Simulation summary

CdMg2AsP (Pmm2), under uniaxial strain of -3.6% in the [010] direction, other dimensions fixed / DFT (PBEsol) / average nearest-neighbour interatomic distance: 2.624 Å / shortest As–neighbor distance in the first coordination shell: 2.660 Å / longest As–neighbour distance in the first coordination sphere: 2.736 Å
SnGeSeTe (Pm), under +1.8% shear between [100] and [010] / r2SCAN+rVV10 / theoretical energy gap: 0.71 eV
NiCo2RuSi8 (Cm) / r2SCAN+rVV10 / electronic density of states near the Fermi level (within about 0.4 eV): 0.325 states/eV per atom
TiWO5 (Amm2) / MACE-MPA-0 (machine-learned potential) / atomic volume: 13.6 Å3/atom